Calculated properties

the tetragonal Ir2 Nb1 Ti1 Y1 (100) surface in I4̄m2, no. 119 (4.3 Å slab) was studied in DFT (r2SCAN), where its mean NN distance equals 2.478 angstrom, its distance between the top and bottom atomic planes of the slab equals 2.278 angstrom and its shortest interatomic distance equals 2.336 angstrom.
The (100) surface of Rh5Ge2Si in Pbam (8.1 Å film) was studied in DFT (r2SCAN), where its mean NN distance equals 2.424 angstrom, its distance between the top and bottom atomic planes of the slab equals 6.887 angstrom and its shortest interatomic distance equals 2.379 angstrom.
Within hybrid DFT (HSE06), the hexagonal C1 Ca1 F1 O3 Rb1 (112̄0) surface in P6̄m2, no. 187 (10.2 Å slab) is found to have a mean NN distance of 1.795 angstrom, a distance between the top and bottom atomic planes of the slab of 9.654 angstrom and a shortest interatomic distance of 1.255 angstrom.
The (100) face of tetragonal plutonium oxyfluoride (PuOF) in P4/nmm, no. 129 (5.9 Å slab) was studied in DFT (PBEsol), where its mean NN distance equals 2.309 angstrom, its distance between the top and bottom atomic planes of the slab equals 3.770 angstrom and its shortest interatomic distance equals 2.194 angstrom.
The (100) surface of HfGeO4 in P-421m (9.2 Å film) was studied in hybrid DFT (HSE06), where its mean NN distance equals 1.840 angstrom, its distance between the top and bottom atomic planes of the slab equals 8.947 angstrom and its shortest interatomic distance equals 1.726 angstrom.
the trigonal As1 Cl1 Cu2 (112̄0) surface in P3m1, no. 156 (5.0 Å slab) was studied in DFT (r2SCAN), where its mean NN distance equals 2.307 angstrom, its distance between the top and bottom atomic planes of the slab equals 3.947 angstrom and its shortest interatomic distance equals 2.133 angstrom.
the cubic Ba2 P1 (110) surface in Fd3̄m, no. 227 (11.6 Å slab) was studied in DFT (r2SCAN), where its mean NN distance equals 3.062 angstrom, its distance between the top and bottom atomic planes of the slab equals 9.051 angstrom and its shortest interatomic distance equals 2.957 angstrom.
the orthorhombic Au3 Sc1 (001) surface in Pmmn, no. 59 (5.0 Å slab) was studied in DFT (r2SCAN), where its mean NN distance equals 2.789 angstrom, its distance between the top and bottom atomic planes of the slab equals 3.138 angstrom and its shortest interatomic distance equals 2.759 angstrom.
Within DFT (r2SCAN), the (110) surface of Sc2RuIr in Fm-3m (9.0 Å film) is found to have a mean NN distance of 2.712 angstrom, a distance between the top and bottom atomic planes of the slab of 6.784 angstrom and a shortest interatomic distance of 2.663 angstrom.
Within DFT (PBEsol), the orthorhombic Mn1 Ru6 V5 (010) surface in Cmmm, no. 65 (12.6 Å slab) (remark: not the ground state) is found to have a mean NN distance of 2.504 angstrom, a distance between the top and bottom atomic planes of the slab of 10.69 angstrom and a shortest interatomic distance of 2.409 angstrom.
Within DFT (PBEsol), the (100) surface of NpPd2Si2 in I4/mmm (4.0 Å film) (remark: not the ground state) is found to have a mean NN distance of 2.486 angstrom, a distance between the top and bottom atomic planes of the slab of 2.247 angstrom and a shortest interatomic distance of 2.377 angstrom.
The (10-11) surface of D019 Fe3Ge in P63/mmc (12.0 Å film) was studied in DFT (PBEsol), where its mean NN distance equals 2.434 angstrom, its distance between the top and bottom atomic planes of the slab equals 11.13 angstrom and its shortest interatomic distance equals 2.356 angstrom.